With PBEsol, we obtain for tetragonal Al$_4$ZnFe$_3$ (P4/mmm) (remark: doubtful) a spin polarization around the Fermi energy of -8.89 %. Calculations on Cl substituting for I (site 2 of 2) in EuLaI4 (C2/c) (1 in 16) with HSE06 yield a spin polarization around the Fermi energy of 19.28 %, a net μ$_{spin}$ per cell of 28.63 Bohr magnetons and a maximum atom-resolved spin moment of 6.992 Bohr magnetons. With r2SCAN+D3(BJ), we obtain for V$_{O}$[0] (site 2 of 2) in rhombohedral Al$_2$BiTiO$_6$ (R3) (40 atoms/cell) a spin polarization around the Fermi energy of 98.46 %, a net μ$_{spin}$ per cell of 4 Bohr magnetons and a maximum atom-resolved spin moment of 0.770 Bohr magnetons. With r2SCAN, we obtain for the (100) orthorhombic CuNi$_3$ surface (Imm2) (t$_{film}$ = 3.7 Å) (remark: doubtful) a spin polarization around the Fermi energy of -61.36 %. Calculations on the (110) surface of Y3Co2Ni (P4/mmm) (4.7 Å film) with PBEsol yield a spin polarization around the Fermi energy of -23.21 % and a maximum atom-resolved spin moment of 0.592 Bohr magnetons. Calculations on Sb$_{Si}$ (site 2 of 3) in cubic Fe$_{11}$Si$_5$ (Pm-3m) (1 out of 10) with optB86b-vdW (remark: doubtful: the average over energy may be far from the value at the Fermi level itself, and can even change the other way) yield a spin polarization around the Fermi energy of 31.43 %. Calculations on rhombohedral VMgF$_6$ (R-3) with SOGGA yield a spin polarization around the Fermi energy of 99.45 % and a maximum atom-resolved spin moment of 0.964 Bohr magnetons. With HSE06, we obtain for a (100) film of BaAgSb (about 7 Å thick (on the ordered crystal's own axes), with Cu for the outermost Ag) a spin polarization around the Fermi energy of 44.95 % and a maximum atom-resolved spin moment of 0.052 Bohr magnetons. With HSE06, we obtain for Fe$_{Rh}$ in C15 Rh$_2$La (1 out of 16) a spin polarization around the Fermi energy of -4.96 %, a net μ$_{spin}$ per cell of 3.654 Bohr magnetons and a maximum atom-resolved spin moment of 3.492 Bohr magnetons. Calculations on the (001) orthorhombic Pt$_6$MnMg$_5$ surface (Immm) (t$_{film}$ = 6.2 Å) with PBEsol yield a spin polarization around the Fermi energy of 0.64 % and a maximum atom-resolved spin moment of 3.674 Bohr magnetons. With HSE06, we obtain for a neutral Ni-on-Cu antisite in PtNiCu2 (I4/mmm) (32-atom cell) a spin polarization around the Fermi energy of -16.26 % and a maximum atom-resolved spin moment of 1.221 Bohr magnetons. Calculations on trigonal Bi$_2$SmLi$_3$ (P-3m1) with PBEsol yield a spin polarization around the Fermi energy of 86.35 % and a maximum atom-resolved spin moment of 5.571 Bohr magnetons.